VCu5Zn4 (space group P4/mmm)
functional: r2SCAN meta-GGA
product of resistivity and electron mean free path along the least favourable axis: 30.6 ×10⁻¹⁶ Ω m²

AuGeSe (space group Pca21)
functional: r2SCAN meta-GGA
CIELAB lightness L*: 78
a*: -1
CIELAB b*: 6
C*: 6

Y5Al3 (space group I4/mcm)
functional: r2SCAN meta-GGA
heat of formation: -0.37 eV atom⁻¹

Zn2SnSiAs4 (space group I-4)
functional: GW (G0W0 from r2SCAN)
calculated bandgap: 1.41 eV

AgTi2(AsO4)3 (space group R-3c)
functional: r2SCAN meta-GGA
average Bader charge of Ag: 0.78 e
average Bader charge of Ti: 2.45 e
average Bader charge of As: 2.93 e
average Bader charge of O: -1.21 e

Au12In5Si2 (space group C2/m)
functional: r2SCAN meta-GGA
principal EFG component V_zz at the Si site: 0.64 ×10²¹ V/m²
η_Q(Si): 0.68

Y4ZnSb (space group F-43m)
functional: r2SCAN meta-GGA
calculated bandgap: 0.00 eV

GaGeAsS (space group P3m1)
functional: r2SCAN+rVV10
shear modulus of elasticity: 22.3 GPa
Young's modulus of elasticity: 54.9 GPa
lateral contraction ratio ν: 0.23
crystallographic density D_x: 4.49 g/cm3
modulus of hydrostatic compression: 24.9 GPa
elastic anisotropy index Aᵁ: 4.9

La5Ni2Sn (space group I4/mcm)
functional: r2SCAN meta-GGA
5s orbital population per Sn atom (occupied states): 1.3
occupied Sn 5s band center relative to the Fermi level: -7.17 eV
5p orbital population per Sn atom (occupied states): 3.0
occupied Sn 5p band center relative to the Fermi level: -1.79 eV

CdI2Cl8 (space group C2/c)
functional: r2SCAN+rVV10
average Bader charge of Cd: 1.22 e
average Bader charge of I: 1.15 e
average Bader charge of Cl: -0.44 e

Cu(NH3)5F2·NH3 (space group P21)
functional: HSE06 hybrid DFT
max abs(m) in Cu atomic spheres: 0.71 μ_B

RbNiRu2O8 (space group C2/m)
functional: r2SCAN+U
V/N: 15.9 A^3/atom

Ca2LaNbO6 (space group Pc)
functional: r2SCAN meta-GGA
average atomic basin volume of calcium from Bader analysis: 11.7 Å^3
average atomic basin volume of lanthanum from Bader analysis: 18.3 Å^3
average atomic basin volume of niobium from Bader analysis: 8.8 Å^3
average atomic basin volume of oxygen from Bader analysis: 14.3 Å^3

Zr2O(AsO4)2 (space group C2/m)
functional: r2SCAN meta-GGA
m_e* along b: 2.4 m0
effective mass of electrons at an angle of 16° to the crystallographic a axis: 4.2 m0
electron effective mass along a direction 16° from the reciprocal axis c*: 10 m0

MgAl2(PO4)3 (space group Cc)
functional: r2SCAN meta-GGA
net magnetic moment μ: 0.06 μB/atom

Mn2Fe4Al2C (space group P4/mmm)
functional: r2SCAN meta-GGA
relative change in magnetic moment per unit volumetric strain, (dM/M)/(dV/V): 1.49
modulus of hydrostatic compression: 91.4 GPa

KSrMnBr6 (space group P-31c)
functional: r2SCAN+U+rVV10
shortest Mn–Br bond length: 2.59 Å
shortest Sr–Br bond length: 3.03 Å
shortest K–Br bond length: 3.22 Å

K2TlPaF8 (space group I-4m2)
functional: r2SCAN meta-GGA
electron effective mass for density of states calculations: 49 m0
N_c at room temperature: 8.7e+21 cm^-3
E_CB2 − E_CB1: 0.00 eV
m_h: 4.1 m0
density of states effective mass of holes: 6.7 m0
effective DOS N_v (T = 300 K): 4.3e+20 cm^-3

K2Np2VS6 (space group C2/m)
functional: HSE06 hybrid DFT
calculated bandgap: 1.49 eV

Mg8PdAu2 (space group C2/m)
functional: r2SCAN meta-GGA
real part of the dielectric function at 633 nm: -17
imaginary dielectric function ε_2(633 nm): 18

YMn4Ga4Al4 (space group I4/mmm)
functional: r2SCAN meta-GGA
unscreened intraband plasma energy: 3.71 eV
energy of the lowest-lying plasmon: 16.08 eV
solar absorptivity of the opaque material: 43 %
daylight transmission at 10 nm thickness: 28 %
width of the photon-energy range with hyperbolic dispersion: 0.00 eV
average interband ε₂ between 800 and 2500 nm: 38

CaPb3Cl4F4 (space group P4mm)
functional: r2SCAN meta-GGA
effective mass of conduction electrons within the a–b plane: 0.54 m0
electron effective mass along [001]: 0.55 m0

Ti8O15 (space group P1)
functional: r2SCAN+U shifted to the HSE06 gap
static index of refraction (electronic only): 2.62
ion-clamped dielectric constant: 6.84
n(589 nm): 2.14
long-wavelength refractive-index anisotropy: 0.439
birefringence Δn at 589 nm: 0.247
optical absorption edge at 1 μm⁻¹ (direct transitions only): 1.26 eV

SrSeBr (space group Cmce)
functional: r2SCAN+rVV10
principal EFG component V_zz at the Sr site: 2.53 ×10²¹ V/m²
η_Q(Sr): 0.59
Sr NQCC (absolute value): 18.7 MHz
highest NQR transition frequency for Sr: 3.02 MHz
principal EFG component V_zz at the Se site: 53.6 ×10²¹ V/m²
η_Q(Se): 0.22

La2Pd3Si5 (space group Ibam)
functional: r2SCAN meta-GGA
average atomic basin volume of lanthanum from Bader analysis: 20.6 Å^3
average atomic basin volume of palladium from Bader analysis: 19.7 Å^3
average atomic basin volume of silicon from Bader analysis: 16.2 Å^3

TlCdAsBr6 (space group P312)
functional: r2SCAN+rVV10
valence-band hole effective mass within the ab plane: 1.8 m0
hole effective mass along [001]: 1.5 m0

Y2Ru2Si2B (space group C2/m)
functional: r2SCAN meta-GGA
imaginary part of the interband dielectric function at 0.5 eV: 30
imaginary part of the interband dielectric function at 0.75 eV: 21
imaginary part of the interband dielectric function at 1 eV: 21
imaginary part of the interband dielectric function at 1.25 eV: 19
imaginary part of the interband dielectric function at 1.5 eV: 17
imaginary part of the interband dielectric function at 2 eV: 13

Ca2MgAu2Al3 (space group Cm)
functional: r2SCAN meta-GGA
CIELAB lightness L*: 78
a*: -2
CIELAB b*: -5
C*: 6

Rb3Ag2UCl9 (space group C2/m)
functional: r2SCAN+U
m_e* along b: 3.1 m0
electron effective mass along [001]: 7.3 m0
effective mass of electrons normal to the (100) plane: 30 m0

Eu2FeSbO7 (space group Imma)
functional: r2SCAN+U
heat of formation: -2.50 eV atom⁻¹

RbPrTe4 (space group P4/nbm)
functional: HSE06 hybrid DFT
remark: 4f levels left out
calculated bandgap: 0.81 eV

Lu2Co12P7 (space group P-6)
functional: r2SCAN meta-GGA
net magnetic moment μ: 0.30 μB/atom
observed: saturation moment per atom = 0.19 μB